the product complex of the gas-phase ligand exchange WH2Cp2 + BCl3 → WHCp2Cl + BHCl2 (singlet spin state) was studied in ωB97X-D3(BJ), where its B–H distance (bond formed in the reaction) equals 1.19 Å and its B-H Mayer bond order (bond formed by the reaction) equals 0.96.